RPBE ΔSCF on r²SCAN+rVV10 geometries run on Ru(0001), with a quarter layer of O in hcp hollows (2×2), surface Ru atom (bonded to 9 Ru, and to O of the adsorbate; 1.2 Å below the adsorbate-free surface's top heavy atom; one of 2 alike) beside reacted MoO2Cl2 (split into ClMoO2 (on O and Ru) and Cl (on Ru)), coverage 0.99 per nm² (remark: its lab check passed, but had no case like this; other products may be lower) finished: Ru 3d5/2 core-electron binding energy (CEBE) from EF on a scale anchored to one measured line = 279.93 eV, Ru 3d5/2 chemical shift referenced to the substrate's own Ru 3d5/2 line = -0.07 eV
RPBE ΔSCF on r²SCAN+rVV10 geometries run on bare RuAl(110), surface Ru atom (bonded to 6 Al and 4 Ru, and to B and Cl of the adsorbate; 0.1 Å above the adsorbate-free surface's top heavy atom; one of 2 alike) beside reacted BCl3 (split into BCl2 (on Ru) and Cl (on Al and Ru)), coverage 1.00 per nm² (remark: its lab check passed, but had no case like this; its calibration, in a metal, may not carry over; other products may be lower) finished: Ru 3d5/2 core-electron binding energy (CEBE) from EF on a scale anchored to one measured line = 278.95 eV